Calculations on the reaction N-H* + InMe3 → N-InMe2* + CH4 (first ligand exchange) on NH2/NH-terminated β-Si3N4(0001) (6.0 NH2 nm⁻², 6.0 NH nm⁻²) (surface cell area 1.50 nm²) with rev-vdW-DF2//r2SCAN+rVV10 (remark: r2SCAN+rVV10 missed its lab check on barriers) yield an activation barrier from the adsorbed state of 1.26 eV, a TS energy vs. separated reactants of 0.38 eV and an Ea,rev (from adsorbed products) of 1.29 eV. Calculations on substitutional Fe on the Ga site at the As-core 90° Shockley partial in gallium arsenide [#216] (Burgers vector 1/6⟨112⟩, line along ⟨110⟩, glide plane (111), core structure: glide set, with the double-period reconstruction, one defect per 16.0 Å of line) with r²SCAN yield a shortest interatomic distance from Fe in the bulk crystal (charge state -1) of 2.42 Å, a Löwdin atomic charge on Fe in the bulk (q = -1) of 0.96 e and a Hirshfeld magnetic moment of Fe in the bulk in charge state -1 of 3.33 μ_B. Calculations on the abstraction TiCl4(g) + H(g) → TiCl3(g) + HCl(g) with r2SCAN-D4//ωB97X-D3(BJ) (remark: the same calculation in ωB97M-V missed its lab check on transition metals' reaction enthalpies) yield a H(products) − H(reactants) at 298 K of -26.3 kJ mol⁻¹. Calculations on an O atom (bonded to 2 Ga and 1 Zn at 1.88 to 1.95 Å) in amorphous In-Ga-Zn-O (In:Ga:Zn = 2:1:1) (quenched structure 7, no defects) with r²SCAN (remark: such values missed their lab check; a learned potential made the glass; the sign means little, as η is near 1) yield a C_Q (e²qQ/h) of ¹⁷O of -3.13 MHz and an electric-field-gradient (EFG) asymmetry η of 0.91. Calculations on the reaction of HCl with Si(OH)3–OSiH3 (model compound for SiO2) that cleaves the Si–O linkage in aqueous solution (1 mol dm⁻³ preassociated etchant, 3 further water molecules treated explicitly, direct adduct-free route, not the lowest-lying one located) with PBE0-D3(BJ)/SMD//B3LYP-D4 (remark: this method missed its lab check) yield a Gibbs energy of activation at 25 °C taken as the largest increase from the reactants or any preceding minimum of 97.2 kJ mol⁻¹. With BEEF-vdW on rescaled rev-vdW-DF2 geometries, we obtain for In in place of one Cu atom 3.5 Å below the Al-terminated θ-CuAl2(001) surface (remark: the same calculation in rev-vdW-DF2 missed its lab check on pure metals) a formation energy of substitutional In at the Cu site relative to InH3(g) − 3/2 H2(g) and Cu(s) of 0.00 eV. Calculations on acetylacetone (enol) adsorbed on bare NiSi(010), in the setting Pnma, whose b is the shortest axis (coverage 0.89 per nm², intact) with r2SCAN+rVV10 (remark: the thin slab distorts; the surface is metastable, as it has a lower form) yield a deformation energy of the surface of 0.50 eV, a distortion energy of the adsorbate, E_dist,ads of 3.22 eV, an adsorbate-surface interaction energy E_int at the adsorbed geometry of -6.19 eV and a nonlocal correlation contribution to the adsorption energy (dispersion) of -0.62 eV. Calculations on gaseous HfCl4(NH3) (name: amminetetrachlorohafnium) with binary-encounter-Bethe (BEB) theory on Hartree-Fock orbitals with an ωB97M-V threshold (remark: not checked against measurements; Hartree-Fock's electronic state may differ from DFT's) yield a total electron impact ionisation cross-section at 12 eV of 0.211 Å², a total electron impact ionisation cross-section at 15 eV of 2.14 Å², a total electron impact ionisation cross-section at 20 eV of 6.72 Å², a total electron impact ionisation cross-section at 30 eV of 12.8 Å², a total electron impact ionisation cross-section at 50 eV of 17.6 Å² and a total electron impact ionisation cross-section at 70 eV of 18.6 Å². Calculations on the decomposition of CHCCHCC* to CCCHCC* and H* on the Sc/Si-terminated (010) surface of ScSi indexed with c < a < b with harmonic transition-state theory on rev-vdW-DF2 (remark: this method missed its lab check on barriers) yield a log10(kf/s⁻¹) at 200 °C of 4.6, a log10(kf/s⁻¹) at 300 °C of 6.1, a log10(kf/s⁻¹) at 400 °C of 7.2 and a log10 of the reverse rate coefficient in s⁻¹ per surface site at 300 °C, for unit coverages of the reacting species of 5.9. With rev-vdW-DF2//r2SCAN+rVV10, we obtain for the reaction O-MoF5* + H2O → O-MoF4(OH)* + HF (co-reactant's ligand exchange; following O-H* + MoF6 → O-MoF5* + HF; the grafted Mo is bonded to one O of the surface) on (0001)-oriented α-Al2O3 with a hydroxylated surface, 15.3 bridge-bonded OH per nm² (surface cell area 1.37 nm²) (remark: not checked against measurements) a reactant adsorption energy (negative if bound) of -0.66 eV, a reaction energy from separated reactants to separated products, best site found of 0.13 eV and a pre-desorption reaction energy, from separated reactants to adsorbed products of -0.62 eV. Calculations on the reaction Mo(PhEt)* + O* → Mo(cyclo[C(CHCH3)CHCHCHCHCH])* + OH* on Mo(110) (PhEt: ethylbenzene) with r2SCAN+rVV10//rev-vdW-DF2 (remark: the same calculation in rev-vdW-DF2 missed its lab check) yield an activation energy relative to the separately adsorbed reactants of 1.29 eV. Calculations on the reaction CoCp(CO)2 → C7H4CoO2* + H* (by C-H scission; CoCp(CO)2 = dicarbonyl(cyclopentadienyl)cobalt) at a full inhibitor layer of acetylacetone (enol) (bound by Hacac → C5H7O2* + ½ H2; 2.5 per nm²) on bare Ru(0001) (1.57 nm² cell) with rev-vdW-DF2//r2SCAN+rVV10 (remark: not checked against measurements; the inhibitors move aside, over an unknown barrier) yield an apparent activation energy relative to the separated reactants of 0.42 eV, an Ea from the adsorbed state of 1.04 eV, an inhibitor-induced shift in transition-state energy (inhibited minus uninhibited surface, each at its best site) of 3.14 eV and a final-state energy with products adsorbed, relative to reactants at infinite separation of 0.08 eV. With PBEsol ΔSCF on r2SCAN geometries, we obtain for substitutional Cl on the P site (Cl_P) in indium phosphide (charge +2, atom: In with 3 P at 2.51 Å and 1 Cl at 2.87 Å, 2.9 Å from the defect) (remark: such values missed their lab check, which had only other elements; one k-point can split like atoms by about 0.3 eV) an In 3d binding energy shift with respect to the pristine bulk of 0.92 eV. With RPBE//r2SCAN+rVV10, we obtain for the etch step (*Si)(*SiH)2Si(OH) + H2O(g) + H2O(g) → (*SiH)2Si(OH)2 + *SiH + H2O(g) (H2O breaking the Si-Si back bond, with a second H2O as the proton's relay) on slab of Si(110) whose top-layer atoms are each capped with one H (1.25 nm² supercell) (remark: r2SCAN+rVV10 missed its lab check on barriers; a higher saddle may lie on the way) an energy barrier from the adsorbed reactants to the transition state of 2.00 eV, an ETS (relative to separated reactants) of 1.74 eV and an Ea,rev (from adsorbed products) of 2.07 eV. Calculations on an isolated pair of neutral Mo and Sn atoms (lowest electronic state found, spin-unrestricted) with scalar-relativistic r2SCAN yield a number of excess majority-spin electrons at a distance of 1.4 Å of 2, a number of excess majority-spin electrons at a distance of 1.5 Å of 4, a number of excess majority-spin electrons at a distance of 1.6 Å of 4 and a number of excess majority-spin electrons at a distance of 1.8 Å of 4. Calculations on the aqueous cleavage of the Ti-N bond of Ti(OOH)(OH)2-NHTi(OH)3 (a cluster model of titanium nitride in peroxide) by HF with H3O⁺ (pathway with the new ligand coordinating to the metal first, 3 additional explicit waters, preformed etchant complex at 1 mol/L) with r2SCAN-D4/SMD//B3LYP-D4 (remark: this method missed its lab check; no saddle was found, so a constrained structure stands in for it; includes the metal's uptake of water; the metal may hold too few waters; forms with a further bridge, which can be much lower, were left out) yield a G_rel(TS2) at 25 °C (Ti–N bond rupture, isolated reactants = 0) of -26.7 kJ mol⁻¹. Calculations on a single gas-phase pair of neutral Be and Ga atoms (lowest state found, E(AB) − E(A) − E(B)) with scalar-relativistic r2SCAN (remark: not checked against measurements) yield a V(r = 1.4 Å) of 5.114 eV, a V(r = 1.5 Å) of 3.133 eV, a V(r = 1.6 Å) of 1.774 eV, a V(r = 1.8 Å) of 0.319 eV, a V(r = 2 Å) of -0.510 eV and a V(r = 2.2 Å) of -0.863 eV. With B3LYP-D4/C-PCM with no outer waters, we obtain for the [Co(HPO4)(H2O)5] species in an aqueous medium (octahedral, quartet, ligand bound by 1 phosphoryl O, protonated at phosphoryl O; ligand, in any protonation state: phosphate) (remark: a structure keeps a stray imaginary mode) a bond length from Co to the ligand's phosphoryl O of 2.037 Å, a length of the shortest Co–OH₂ bond of 2.131 Å and a longest Co–water bond distance of 2.159 Å. With a collision-limit estimate on ωB97M(2)//PBE0-D3(BJ) with Lindemann falloff, we obtain for the gas-phase reaction RuCl3 → RuCl2 + Cl (remark: not checked against measurements; spin-orbit coupling is treated only roughly) a log10 of the upper limit to the rate constant in s⁻¹ at 300 °C in 100 Pa of N2 of -9.0. With r2SCAN+rVV10, we obtain for the band of the symmetric Si-C stretch of CH3 bonded to Si (one mode per cell) at the reacting site after the step O-H* + SiMe3(NMe2) → O-SiMe3* + HNMe2 on hydroxylated m-HfO2(001) surface at a bridging OH coverage of 7.6 nm⁻² (1.1 nm² supercell) (remark: the product may have lower forms) an average length of the bonds undergoing the stretching vibration of 1.868 Å and a Cartesian IFC between the bonded atoms in the bond direction of 14.7 eV/Å². Calculations on an O atom (bonded to 2 In and 2 Zn; 3.08 Å from the defect) at an O vacancy holding one H (charge +1; as H on metal; the missing O was bonded to 1 In, 1 Ga and 2 Zn; nearest metals Zn at 2.0 Å, Zn at 2.0 Å, In at 2.5 Å, Ga at 2.9 Å and Ga at 3.2 Å) in amorphous In-Ga-Zn-O (In:Ga:Zn = 3:1:2) with HSE06 on r2SCAN geometries (remark: such values missed their lab check; a learned potential made the glass; the sign means little, as η is near 1) yield a C_Q (e²qQ/h) of ¹⁷O of 1.54 MHz. With r2SCAN+rVV10, we obtain for one Mn atom on free-standing monolayer 1H-WSe2 with one Se vacancy in the upper face (at the transition state for passing through) an E_def(sheet) of 3.66 eV. With r2SCAN+SOC, we obtain for LaAuAl [#62] (r2SCAN-relaxed structure, b < c < a) a product of bulk resistivity and electron mean free path for current along a, with constant mean free path of 20.1 ×10⁻¹⁶ Ω m², a ρλ along the b axis at constant λ of 19.0 ×10⁻¹⁶ Ω m², a resistivity–mean free path product for transport along c, constant-λ approximation of 24.6 ×10⁻¹⁶ Ω m² and a constant-mean-free-path ρλ (harmonic mean over the three principal axes) of 21.0 ×10⁻¹⁶ Ω m². With ωB97M-V//ωB97X-D3(BJ), we obtain for the gas-phase dissociation BMe(NMe2)⁺ → BMe⁺ + NMe2 (remark: not checked against measurements) a ΔE_diss(0 K) of 7.28 eV.